With PBE, we obtain for ZrNb7N8 (space group C2/m) an energy of formation of -1.12 eV/atom.
With PBEsol, we obtain for the scandium indium gallium nitride Sc2InGa3N6 (space group Pm) (+1% biaxial strain parallel to (001)) an energy relative to the unstrained cell of 2.898 meV/atom and a mean in-plane stress, positive in tension of 4.545 GPa.
With MACE-MPA-0+D3(BJ) (machine-learned potential), we obtain for Sc2InGaO6 (space group P-3m1) an elastic constant C44 of 65.58 GPa, a Poisson's ratio (Hill average) of 0.370, a longitudinal speed of sound in a polycrystal of 6.551 km/s, a transverse speed of sound in a polycrystal of 2.980 km/s and an elastic Debye temperature of 432.6 K.
Calculations on AuHO (space group Aem2) with HSE06 yield a computed band gap of 1.25 eV.
Calculations on intermetallic MnFeNi2 (space group Pmmm) (+2% biaxial strain parallel to (100)) with PBEsol yield a net moment of 1.88 μB/atom.
Calculations on intermetallic FePtPdNi (space group Pmmm) (-4.5% biaxial strain parallel to (010)) with EAM (force field) yield an energy relative to the unstrained cell of 35.27 meV/atom and a mean in-plane stress, positive in tension of -10.61 GPa.
With LDA, we obtain for beta-In2Se3 (space group R-3m) (remark: doubtful) a density of states within about 0.2 eV of the Fermi level of 0.127 states/eV per atom.
Calculations on the calcium magnesium arsenide CaMg2As2 (space group P-3m1) with MACE-MPA-0+D3(BJ) (machine-learned potential) yield a bulk modulus of 59 GPa.
With vdW-DF2, we obtain for Li4Cl3Br (space group Cmmm) (uniaxial strain ∥ [100]: -2%) an energy relative to the unstrained cell of 1.289 meV/atom and a uniaxial stress, positive in tension of -1.130 GPa.
Calculations on the hafnium molybdenum carbide Hf5MoC4 (space group P-3m1) (under an applied pressure of 8 GPa) with PBEsol yield a volume of 13.7 Å³/atom.
Calculations on a sheet of WSSe with HSE06@PBE yield an ionization energy of 5.53 eV.
Calculations on Cd4SnS3Te2 (space group I4mm) with HSE06 yield a computed band gap of 0.00 eV.
Calculations on Sc2B3N5 (space group Fmm2) with rev-vdW-DF2 yield a mean electron mass of 0.43 m_e.
With LDA, we obtain for B19 WIr (shear strain of +3.38% between the [001] and [010] directions) a density of states within about 0.2 eV of the Fermi level of 0.626 states/eV per atom and a mean Fermi velocity of 5.699 10⁵ m/s.
Calculations on CdZnS2 (space group R3m) (-1.6% uniaxial strain along [0001]) with PBE yield a mean electron mass of 0.15 m_e.
Calculations on the zirconium tungsten silicide ZrWSi4 (space group F222) with PBE yield a density of states at the Fermi level of 0.283 states/eV per atom.
With LDA, we obtain for Pt2Ni2GeSi3 (space group Pm) (-2% biaxial strain parallel to (010)) a density of states within about 0.2 eV of the Fermi level of 0.324 states/eV per atom.
With HSE06, we obtain for the barium titanium oxide BaTiO3 (space group Pm-3m) (using the PbTiO3 cell parameters) a computed band gap of 3.30 eV. In experiments on unstrained BaTiO3 (Pm-3m), the band gap is 3.41 eV (thermal gap from high-temperature equilibrium conductivity (above 600 C), conductivity minimum vs PO2).
With WC, we obtain for intermetallic NbRhCoAg (space group Pmmm) (+2% biaxial strain parallel to (001)) a density of states within about 0.2 eV of the Fermi level of 0.273 states/eV per atom and a mean Fermi velocity of 3.620 10⁵ m/s.
Calculations on CoRh2O4 (space group Fd-3m) with MACE-MPA-0 (machine-learned potential) yield a volume of 11.4 Å³/atom.
With PBEsol+D3(BJ), we obtain for CaSO4 (space group F-43m) (ε = +2% along [111], all other strain components zero) an energy relative to the unstrained cell of 1.881 meV/atom and a uniaxial stress, positive in tension of 1.194 GPa.
Calculations on AuAlN2 (space group R3m) with rev-vdW-DF2 yield a density of states within about 0.2 eV of the Fermi level of 0.613 states/eV per atom and a mean Fermi velocity of 2.776 10⁵ m/s.
Calculations on monoclinic ZrO2 (space group P21/c) (-3% biaxial strain in the (001) plane) with rigid-ion Morse (force field) yield an energy relative to the unstrained cell of 33.35 meV/atom and a mean in-plane stress, positive in tension of -14.61 GPa.
With PBEsol, we obtain for LaYH6O6 (space group P-6) (on the lattice of YInH6O6) a mean distance to the nearest neighbour of 1.183 Å and a mean distance from the La site to its 6 nearest neighbours of 2.472 Å.